{"compound": "non-crystalline Ga-Zn oxide of metal composition Ga:Zn = 5:1", "system": "O atom (bonded to 4 Ga at 1.91 to 2.16 Å), pristine, quenched model 1", "method": "HSE06 on r2SCAN geometries", "remark": "such values missed their lab check; a learned potential made the glass", "C_Q(¹⁷O) [MHz]": -2.73}
{"compound": "slab model of the tetragonal ZrO2 (101) surface (P42/nmc, free-standing, 6 cation layers)", "system": "indexed on a 3.6 × 3.6 × 5.2 Å cell, bare, doped with 1 Ge for Zr per 45 Å² cell, dopants in the second cation layer", "method": "r2SCAN+rVV10", "remark": "this method missed its lab check", "segregation energy from the film's middle (negative if favorable) [eV per Ge]": -0.080}